Calculated properties

With v2-sregTM, we obtain for the IrIn2 (110) surface in Fm-3m (11.2 Å thick film) a vacuum work function of 4.38 eV.
With HSEsol, we obtain for a neutral Ca vacancy in CaZnIn in Pnma (24-atom cell) an electronic DOS in a window of about ±0.4 eV centered on the Fermi energy of 0.372 states/eV per atom.
With r²SCAN, we obtain for Cu4Zr2TeS5 in Cm an avg. distance from Te to its 3 NNs of 2.614 Å and an avg. distance from S to its 3 NNs of 2.368 Å.
Calculations on the (10-11) surface of W7Ni6 in R-3m (4.1 Å film) with vdW-DF3-opt1 yield an electronic DOS in a window of about ±0.2 eV centered on the Fermi energy of 1.207 states/eV per atom.
With HSE, we obtain for ZrTiGe2O8 in I-4 a theoretical density of 5.778 g/cm3, an avg. NN distance r_NN of 1.817 Å, a lattice constant a of 4.770 Å, a c-axis length of 10.42 Å, an avg. distance from Zr to its 8 NNs of 2.187 Å and an avg. distance from Ti to its 8 NNs of 2.113 Å.
With r²SCAN, we obtain for the (001) surface of Ca3In3Sn2 in Cmcm (16.3 Å film) an avg. NN distance r_NN of 3.080 Å, a slab thickness d between the centres of the outermost atoms of 15.06 Å and a minimum distance between any two atoms of 2.917 Å.
Calculations on the TiIrPt (10-10) surface in P63/mmc (11.3 Å thick film) with vdW-DF3-opt2 yield an electronic DOS in a window of about ±0.2 eV centered on the Fermi energy of 0.624 states/eV per atom.
Calculations on VW in P4/nmm with MS-B86bl (remark: doubtful: it includes the strain energy of another functional's geometry) yield a ΔH_f of -0.09 eV atom⁻¹.
With SOGGA, we obtain for Si substituting for C (site 2 of 2) in TiMoC2 in R3m (3.85% Si) an electronic DOS in a window of about ±0.4 eV centered on the Fermi energy of 0.123 states/eV per atom.
Calculations on a sheet of Mo2ReSSe5 in Cm (1 layer) with r2SCAN+SOC (remark: doubtful) yield a vacuum work function of 4.22 eV.
With PET-OMat-S (machine-learned potential), we obtain for Sb substituting for Ta (site 1 of 3) in Ta2S3 in P6322 (1 in 24) a substitution energy of 3.96 eV.
With GGA-PBEsol, we obtain for La2Cu3Si in P63/mmc a ΔH_f of -0.34 eV atom⁻¹.